r2SCAN predicts that HfAuCuIn (space group F-43m) has an electronic DOS in a window of about ±0.2 eV centered on the Fermi energy of 0.321 states/eV per atom, a G_VRH of 35.60 GPa, a Young's modulus (Voigt–Reuss–Hill average) of 98.56 GPa, an elastic modulus C11 of 161.3 GPa, an elastic modulus C12 of 132.1 GPa and an elastic modulus C44 of 63.62 GPa.
rSCAN predicts that A15 V3Ge has an electronic DOS in a window of about ±0.2 eV centered on the Fermi energy of 1.432 states/eV per atom.
WC predicts that TiNi5Cu2 (space group I4/mmm, No. 139) (ε_biax = +1.6% in the (001) plane) (remark: doubtful: the average over energy may be far from the value at the Fermi level itself, and can even change the other way) has an electronic DOS in a window of about ±0.2 eV centered on the Fermi energy of 0.673 states/eV per atom.
PBEsol predicts that Co2CuAl3 (space group P4/mmm, No. 123) has an electronic DOS in a window of about ±0.2 eV centered on the Fermi energy of 0.411 states/eV per atom.
HISS predicts that SrNi2Ga2 (space group I4/mmm, No. 139) (remark: doubtful: it relaxed to a cell whose proportions differ from the given one's by over 8%) has an electronic DOS in a window of about ±0.2 eV centered on the Fermi energy of 0.382 states/eV per atom.
optB88-vdW gives Hf3W2C2N3 (space group R3m, No. 160) an electronic DOS in a window of about ±0.2 eV centered on the Fermi energy of 0.417 states/eV per atom.
r2SCAN predicts that Co2Ir6Ni (space group Fmmm, No. 69) has an electronic DOS in a window of about ±0.2 eV centered on the Fermi energy of 1.086 states/eV per atom, a near-EF spin polarization of -3.15 % and a largest local magnetic moment (spin contribution) of 1.844 Bohr magnetons.
optB88-vdW predicts that Mn6Bi2P (space group P-62m, No. 189) (non-spin-polarized) has an electronic DOS in a window of about ±0.2 eV centered on the Fermi energy of 2.403 states/eV per atom.
PBEsol predicts that TlFeH6 (space group R-3) (remark: not the ground state) has an electronic DOS in a window of about ±0.2 eV centered on the Fermi energy of 0.474 states/eV per atom, a near-EF spin polarization of -76.75 % and a largest local magnetic moment (spin contribution) of 1.595 Bohr magnetons.
LDA predicts that rutile TaO2 (space group P42/mnm) (-3.6% biaxial strain in the (110) plane, other dimensions held) has an electronic DOS in a window of about ±0.2 eV centered on the Fermi energy of 0.336 states/eV per atom.
LDA gives 3R-NbS2 (space group R3m) an electronic DOS in a window of about ±0.2 eV centered on the Fermi energy of 0.880 states/eV per atom and a Fermi-surface average of vF of 2.562 10⁵ m/s.
PBEsol gives Nb2Ti4Co3 (space group P-3m1, No. 164) an electronic DOS in a window of about ±0.2 eV centered on the Fermi energy of 1.140 states/eV per atom, a near-EF spin polarization of -6.13 % and a largest local magnetic moment (spin contribution) of 0.674 Bohr magnetons.